DFT results

HSE06 predicts that NbOIBr$_2$ [C2, #5] has a calculated band gap of 1.96 eV.